Calculated properties

Formula	Symmetry	Case	Functional	Remark	Result
Ru(Me-amd)2(CO)₂/NH₃ thermal ALD process for Ru on Ru(101̄1)	-	doses: 10 Pa for 2 s then 100 Pa for 10 s, with 5 s purges, Me-amd: N,N'-dimethylacetamidinate	a mean-field microkinetic model on rev-vdW-DF2 (worse than guessing on published processes)	this model missed its lab check; the precursor already loosens a ligand as it lands; the model has no sink for the precursor's carbon, so any that stays limits growth; self-limited growth, with solid C favoured	net Ru atom uptake per ALD cycle at 300 °C 1.6 atoms/nm²
α-cristobalite SiO2(101) with 4.9 single silanols per nm²	-	band of the rock of CH3 bonded to O (4 modes per cell) at the reacting site after the step O-Hf(OMe)3* + H2O → O-Hf(OH)(OMe)2* + MeOH (earlier: Hf(OMe)4 monomer binds at O-H and loses OMe as MeOH), 1.6 nm² cell	rev-vdW-DF2	not checked against measurements; the product may have lower forms	out-of-plane IR intensity per cell 3.8 km/mol
HZO (HfZrO₄)	P2₁	Cd substituting for Hf, an ordered alloy	r2SCAN	-	number of unpaired electrons (q = 0) 0.0; number of unpaired electrons (q = -1) 1; number of unpaired electrons (q = -2) 0.0; local magnetic moment on the Cd atom in charge state -1, within its PAW sphere 0.07 μ_B
fluorinated α-Al2O3(0001), with 15.3 bridging F per nm², then modified (O replaced by 2 F: 0.7 per nm²)	-	recoil ejection of AlF from the surface, kick along the outward normal to the group AlF as a whole, which has 3 Al-F bonds to the surface and whose Al lies 1.63 Å below the highest atom, 1.37 nm² cell at 0 K, one trajectory after a recoil of 17.78 eV, the departing fragment being the kicked atoms with any ligands that hung on them, less any that have broken away	r2SCAN molecular dynamics	-	kinetic energy of the departing fragment along the surface normal at t = 6.27 fs 15.82 eV; kinetic energy of the departing fragment along the surface normal at t = 12.79 fs 11.98 eV; kinetic energy of the departing fragment along the surface normal at t = 20.15 fs 8.13 eV; kinetic energy of the departing fragment along the surface normal at t = 29.85 fs 4.71 eV; kinetic energy of the departing fragment along the surface normal at t = 43.74 fs 3.02 eV; kinetic energy of the departing fragment along the surface normal at t = 59.68 fs 2.09 eV
product complex of the gas-phase protolysis Ta((CH3)3CN)(N(CH3)2)3 + CH3CH(CH3)OH → Ta(CH3CH(CH3)O)((CH3)3CN)(N(CH3)2)2 + HN(CH3)2	-	singlet	PW6B95-D3(BJ)//ωB97X-D3(BJ)	not checked against measurements	298 K enthalpy referenced to the isolated reactants -115.6 kJ mol⁻¹
reactant complex of the gas-phase abstraction Ru(EtCp)(dmpd) + F → Ru(cyclo[C(CH2CH2)CHCHCHCH])(dmpd) + HF	-	doublet; dmpd: 2,4-dimethylpentadienyl	ωB97X-D3(BJ)	-	r_C–H (bond cleaved in the reaction) 1.10 Å; Mayer bond order of the C–H bond broken in the reaction 0.96; fluorine–hydrogen distance for the bond that the reaction forms 2.59 Å; Mayer bond order of the F–H bond formed in the reaction 0.00
titanium disilicide (TiSi₂)	Fddd	I hopping between interstitial positions, at rest I takes a site of Si and pushes that atom out, with a the shortest axis and c the longest, in the fastest direction, along [001]	PBEsol + harmonic transition-state theory on rescaled r2SCAN geometries and vibrations	not checked against measurements; the small cell strains the interstitial, raising its energy; the small cell strains the saddle, raising its energy; one saddle of the network is mostly a move of host atoms, with an assumed prefactor; one hop wasn't confirmed by a DFT saddle, so a barrier may be higher; most of the impurity would be trapped at vacancies, so a measured diffusivity would be lower	base-10 logarithm of the diffusivity D (m²/s) at 100 °C -46.0; base-10 logarithm of the diffusivity D (m²/s) at 400 °C -28.3; base-10 logarithm of the diffusivity D (m²/s) at 800 °C -20.1; activation energy for diffusion from the Arrhenius slope at 400 °C 2.94 eV; log₁₀[D₀/(m² s⁻¹)] at 400 °C -6.3
reaction SiHCl₃* → SiCl₃* + H* on Si-terminated MnP-type RhSi(011) (axes b < a < c) precovered with 12.6 Si per nm²	-	1.58 nm² cell	rev-vdW-DF2	this method missed its lab check on clean surfaces' barriers; the search may have missed a lower arrangement of the layer	activation energy (Ea) relative to the adsorbed reactant state 0.35 eV; TS energy vs. gas-phase reactant -0.09 eV
bare monoclinic HfO2(001)	-	surface Hf atom (bonded to 6 O, and to Cl of the adsorbate; 1.1 Å below the adsorbate-free surface's top heavy atom) beside intact adsorbed BCl3, coverage 0.95 per nm²	r2SCAN ΔSCF on r2SCAN+rVV10 geometries	its lab check passed, but had no case like this; the surface is metastable, as it has a lower form; its calibration, in a metal, may not carry over; at best metastable, as a reacted form is lower; a bond of the surface opens; less sure for a transition metal in a compound	Hf 4f7/2 core-level binding energy (CLBE, from the surface's pre-adsorption vacuum level, aligned to one measured peak) 21.85 eV
GeSe glass	-	reaction Ge-Se + H2 → Ge-H + H-Se of one molecule with one Ge-Se bond, mean over 3 typical bonds	PBE0-D3(BJ) on r2SCAN+rVV10 geometries	barely checked against measurements; a learned potential made the glass; probably about 0.2 eV too low, to judge by coupled cluster on molecules; many such bonds gave no path; at some sites the attacked bond doesn't fully break	ΔE‡ relative to the molecule's lowest minimum beside the bond 1.66 eV
IGZO (InGaZnO₄)	P2/m	pair made of Li substituting for Zn and a F interstitial, Ga and Zn ordered in rows, charge -1, spin 1/2, about C1 symmetry, nucleus: Ga with 4 O at 1.82 to 1.87 Å, 1.82 Å from the atom with the most spin	HSE06	the isotropic part lacks core polarization	smallest-magnitude principal value of the ⁶⁹Ga hyperfine tensor -85.2 MHz; intermediate-magnitude principal value of the ⁶⁹Ga hyperfine tensor -89.3 MHz; ⁶⁹Ga A-tensor eigenvalue of largest magnitude -90.8 MHz
2H-molybdenum disulphide	P6₃/mmc	Zn substituting for Mo	HSE06	-	charge-state transition level (2-/-) under the CBM 0.31 eV
diamond-cubic Ge	Fd-3m	C on Ge's site next to In on Ge's site, at the measured lattice, charge -1, C3v symmetry, local vibrational mode: the highest of 2, 2-fold degenerate	r2SCAN	-	harmonic vibrational frequency 545 cm^-1; ω_harm (64-site cell, 1 k-point) 534 cm^-1; harmonic wavenumber ν̃ with the defect's carbon-12 atom replaced by carbon-13 525 cm^-1
amorphous In-Ga-Zn-O (In:Ga:Zn = 2:3:1)	-	Ga atom (with a share of the trapped electrons; neighbours O at 1.88, 1.89, 2.12 and 2.14 Å; nearest metal In at 2.71 Å; 1.95 Å from the defect) at an O vacancy (charge 0; the missing O was bonded to 2 In and 2 Ga; nearest metals In at 1.9 Å, Ga at 1.9 Å, Ga at 2.4 Å, In at 2.4 Å and In at 3.6 Å)	r2SCAN	a learned potential made the glass	change in s-orbital occupation in the atomic sphere relative to the same atom in the defect-free structure 0.08
layered hexagonal (held flat) AlN with Ga on 8.33% of the cation sites and Y on 8.33% of the cation sites	-	stress-free, one quasi-random Al40Ga4Y4N48 cell	PBEsol	not checked against measurements	unit-cell dimension a 3.366 Å; lattice parameter c 4.265 Å
gas-phase protolysis Rh(EtCp)(chd) + CH3OH → Rh(CH3O)(chd) + EtCpH	-	EtCpH: 1-ethylcyclopentadiene, chd: 1,3-cyclohexadiene	transition-state theory with Eckart tunneling on r2SCAN-D4//ωB97X-D3(BJ)	the same calculation in ωB97M-V missed its lab check on rates	log10 of the high-pressure-limit rate constant (cm³ molecule⁻¹ s⁻¹) at 100 °C -29.9; log10 of the high-pressure-limit rate constant (cm³ molecule⁻¹ s⁻¹) at 200 °C -26.2; log10 of the high-pressure-limit rate constant (cm³ molecule⁻¹ s⁻¹) at 300 °C -24.1; log10 of the high-pressure-limit rate constant (cm³ molecule⁻¹ s⁻¹) at 400 °C -22.6
ZrC	Fm-3m	Cd migration by the vacancy mechanism, on C's site, paired with a vacancy of C	r2SCAN	-	local magnetic moment on Cd in the most stable configuration 0 μ_B; defect-induced volume change upon relaxation, lowest-energy state 18.7 Å³; shortest Cd-Zr distance in the lowest-energy state 2.62 Å; shortest Cd-C distance in the lowest-energy state 3.32 Å
aqueous oxidation of the Ge-H bond of GeH3-H by peracetic acid with HF	-	3 further explicit waters, etchant at 1 mol/L, its parts already together, one-step oxidation	PBE0-D3(BJ)/SMD//B3LYP-D4	this method missed its lab check; the change with temperature is unreliable; B3LYP-D4 and ωB97M-V disagree, so the saddle may be misplaced; ωB97M-V's barriers for Ge and SiGe are far above those from measured etch rates	lg(k/s⁻¹) per bond from Eyring theory at 80 °C and c(preassociated etchant) = 1 mol/L -3.7
the gas-phase protolysis Al(CH3CH(CH3)O)(CH3)2 + CH3CH2OH → Al(CH3CH(CH3)O)(CH3CH2O)(CH3) + CH4	-	-	ωB97M-V//ωB97X-D3(BJ)	-	Eckart tunnelling correction κ for the highest-energy TS at 100 °C 1; Eckart tunnelling correction κ for the highest-energy TS at 200 °C 1; Eckart tunnelling correction κ for the highest-energy TS at 300 °C 1; Eckart tunnelling correction κ for the highest-energy TS at 400 °C 1
sodium chloride (NaCl)	Fm3̄m	in shear on (111) along [11-2], other stresses relaxed	r2SCAN	-	d(Na–Cl) of the most stretched bond at shear strain γ = 17.5% 2.933 Å; d(Na–Cl) of the most stretched bond at shear strain γ = 21% 2.970 Å; d(Na–Cl) of the most stretched bond at shear strain γ = 24.5% 3.010 Å
reaction MoH2Cp2* → MoH2(Cp)* + (Cp)* on Mo(111)	-	-	harmonic transition-state theory on optB88-vdW//rev-vdW-DF2	the same calculation in rev-vdW-DF2 missed its lab check on barriers; an adsorbate's ring lies on the surface, and has nearly left its metal; the barrier may be far too high, as the path may not begin at the reactant's lowest pose; it probably has a faster way to split; no saddle, as the path falls straight to the products	200 °C forward rate constant, log10(k/s⁻¹) -0.4; 300 °C forward rate constant, log10(k/s⁻¹) 2.1; 400 °C forward rate constant, log10(k/s⁻¹) 3.8
an extra Ir atom in amorphous Ga2O3	-	charge 0, mean over cells' lowest sites	PBEsol on r2SCAN geometries	not checked against measurements; a learned potential made the glass; charge or spin leaves the guest in some cells	solution energy with bulk iridium as the reference state 2.94 eV; solution energy relative to a free Ir atom -5.43 eV
otherwise clean Si(001)-2×1, with one C atom in the nearest like top site that isn't bonded to the site	-	reaction SiH2Cl* → SiH2* + Cl* (decomposition of an adsorbed fragment; the group's Cl moves to a surface Si atom that is three or more bonds from its site, and its Si atom bonds to a surface Si atom that is two bonds from its site) at the two atoms of one dimer (Si-SiH2Cl and Si-Cl), 2.36 nm² cell	RPBE//r2SCAN+rVV10	r2SCAN+rVV10 missed its lab check on barriers; a state with two lone dangling bonds may have a lower, spin-polarized form; the reference surface relaxed to a lower form	reaction barrier 0.78 eV; barrier for the reverse reaction 0.96 eV
zinc-blende gallium phosphide	F4̄3m	Sb substituting for Ga, charge -1, spin 1/2, about C3v symmetry, nucleus: Ga with 4 P at 2.36 Å, 8.34 Å from the atom with the most spin, mean of 3 alike	PBEsol on HSE06 geometries	the isotropic part lacks core polarization	A_iso(⁶⁹Ga) 53.5 MHz; Ga-69 dipolar hyperfine constant A_dip (A∥ = A_iso + 2A_dip) 1.32 MHz
magnesium aluminate spinel	Fd3̄m	Br substituting for O	HSE06	a charge may not be stable; the carriers may be the host's own; the host's gap may be too narrow; this method missed its lab check	charge-state transition level (+/2+) referenced to the VBM 0.10 eV; charge-state transition level (+/2+) under the CBM 7.09 eV
Rh(hfac)(CO)₂* → Rh(CF₃C(O)CC(CF₃)O)(CO)₂* + H* on Rh(211) with 5.6 O atoms nm⁻² preadsorbed	-	1.78 nm² cell, hfac: hexafluoroacetylacetonate	RPBE//rev-vdW-DF2	-	TS energy vs. gas-phase reactant 2.28 eV
EtOH adsorbed on fluorinated rutile GeO2(110), with 5.6 terminal F and 5.6 bridging F per nm²	-	coverage 0.93 per nm², intact	r2SCAN+rVV10	the gap nearly closes, so it's sensitive to the cell and method	closest H···F hydrogen-bonding contact, adsorbate O-H as donor 2.12 Å
silicon-I	-	pair made of substitutional Au and substitutional Sn, in its lowest form at each charge	HSE06	the spin is unsure	charge-state transition level (0/+) referenced to the VBM 0.34 eV; rate of change with pressure of ET − EV for the (+1/0) level 1 meV/GPa; pressure coefficient of the depth of the (+1/0) charge transition level below the conduction band edge -19 meV/GPa
lone Os ad-atom directly on InP(110), with no layer in between	-	-	HSE06//r2SCAN+rVV10	the same calculation in r2SCAN+rVV10 missed its lab check on barriers; the adatom is metastable, as it's lower once it enters or rearranges the surface; it may sink or react before it hops; assumes that the spin changes freely along the path	lowest hopping diffusion barrier 1.040 eV
surface reaction Ir(CH₂CHCH₂)(CO)₃(ads) + O(ads) → Ir(CO)₃(ads) + CH₂CH(CH₂)O(ads) on Ir(211) bearing 7.7 preadsorbed O per nm²	-	1.82 nm² cell	r2SCAN+rVV10//rev-vdW-DF2	the same calculation in rev-vdW-DF2 missed its lab check on clean surfaces' barriers; an adsorbed state may be short-lived; it may split as it lands; an earlier saddle may be higher	transition-state energy relative to the separately adsorbed reactants 1.36 eV
amorphous indium zinc oxide with an atomic In:Zn ratio of 1:3	-	Zn atom (bonded to 4 O; 3.12 Å from the defect) at an O vacancy holding one H (charge -1; as H on metal; the missing O was bonded to 1 In and 3 Zn; nearest metals Zn at 1.5 Å, Zn at 1.9 Å, In at 2.2 Å, Zn at 2.7 Å and Zn at 2.9 Å)	HSE06 on r2SCAN geometries	such values missed their lab check; a learned potential made the glass; it may ionize in a larger cell; metals trap two of the electrons, and in HSE06 such forms are almost never as stable as charge +1	⁶⁷Zn C_Q -16.2 MHz
reaction SiH3N(CH3)2* → N(CH3)2* + SiH3* on Ni-terminated δ-Ni2Si(100) (axes b < a < c) precovered with 5.7 Cl per nm²	-	1.05 nm² cell	RPBE//rev-vdW-DF2	the layer rearranges into a higher form than its reference, and a lower one may exist	TS energy vs. gas-phase reactant 0.89 eV; coverage-induced shift of the transition-state energy from its clean-surface value, both relative to the gas phase 0.98 eV